With DD-RSH-CAM, we obtain for Mg on As's site in As2Se3 (C2/m) (on the 4i site with 6 Se neighbours at a mean 2.68 Å) a minimum Mg–Se interatomic distance in charge state -1 of 2.66 angstrom and a distance of the Mg atom from the lattice site, charge -1 of 0.11 angstrom.